Calculated properties

## tungsten digermanide (I4/mmm), Ru$_\text{W}$ center, 1 of 9 replaced
DFT-r2SCAN results
density of states within about 0.4 eV of the Fermi energy: 0.263 states/eV per atom

## P3 Se1 Y4 (I4/mmm), V$_\text{P}^{0}$ center (site 1 of 2), supercell of 32 atoms
DFT-PBEsol results
density of states within about 0.4 eV of the Fermi energy: 0.263 states/eV per atom

## C5 Hf3 Ti2 (Immm), V$_\text{C}^{0}$ center (site 3 of 3), supercell of 30 atoms
MVS results
density of states within about 0.4 eV of the Fermi energy: 0.154 states/eV per atom

## Ba2 Cu1 Sr2 (P4/mmm), Sr$_\text{i}^{0}$ center, supercell of 30 atoms
DFT-PBEsol results
remark: doubtful: the cell, or its vacuum, may be too small for this result
density of states within about 0.4 eV of the Fermi energy: 1.248 states/eV per atom

## LaCoGa6 (P4/mmm), neutral Ga-on-La antisite, 32-atom cell
DFT-PBEsol results
density of states within about 0.4 eV of the Fermi energy: 0.474 states/eV per atom

## Pd2 S1 Se1 Te2, B$_\text{Se}$ center in a sheet, 1 of 4 replaced
rVV10 results
density of states within about 0.4 eV of the Fermi energy: 0.537 states/eV per atom

## L10 VIr, Pt$_\text{V}$ center, 1 of 16 replaced
DFT-PBEsol results
density of states within about 0.4 eV of the Fermi energy: 1.020 states/eV per atom
near-E$_{F}$ spin polarization: -0.87 %
total magnetic moment per cell: 1.32 μ_B
maximum local spin moment: 0.489 μ_B

## Bi1 Ge1 Sc1 Te2 Y3 (Pm)
DFT-PBEsol results
density of states within about 0.4 eV of the Fermi energy: 0.317 states/eV per atom
Hill-averaged shear modulus G$_{H}$: 38.68 GPa
E$_{VRH}$: 96.89 GPa
highest Γ-point phonon frequency of the simulation cell: 219.4 1/cm
ΔE$_{mix}$ vs. P2/m Sc$_{4}$GeBiTe$_{2}$ and P2/m Y$_{4}$GeBiTe$_{2}$: 15.78 meV/atom
Hill-averaged Poisson ratio: 0.252

## C1 Hf1 N1 Zr1 (P3m1)
SG4 results
density of states within about 0.4 eV of the Fermi energy: 0.233 states/eV per atom

## BaO2F (R3m)
HISS results
density of states within about 0.4 eV of the Fermi energy: 0.742 states/eV per atom

## Bi1 Cu2 Sc2 (P4/mbm)
DFT (LDA) results
density of states within about 0.4 eV of the Fermi energy: 0.592 states/eV per atom

## 4Hb-tantalum disulfide (P6$_{3}$/mmc), Ge$_\text{Ta}$ center (site 1 of 2), 1 of 12 replaced
OFR2 results
density of states within about 0.4 eV of the Fermi energy: 0.496 states/eV per atom

## Y2BiTe (R-3m), Se substituting for Te, 1 in 7
DFT (LDA) results
density of states within about 0.4 eV of the Fermi energy: 0.431 states/eV per atom

## Cr1 Hf4 N3 (P6$_{3}$/mmc), Ti$_\text{Hf}$ center (3-fold site), with 12.5% titanium
DFT (LDA) results
density of states within about 0.4 eV of the Fermi energy: 0.570 states/eV per atom
near-E$_{F}$ spin polarization: -5.33 %
total magnetic moment per cell: 4.304 μ_B
maximum local spin moment: 2.137 μ_B

## Ag1 Zr3 (Pm$\bar{3}$n)
DFT-PBEsol results
density of states within about 0.4 eV of the Fermi energy: 1.128 states/eV per atom

## Ge1 Ni3 Te2 (P6$_{3}$/mmc)
rMS-RPBEl results
density of states within about 0.4 eV of the Fermi energy: 0.534 states/eV per atom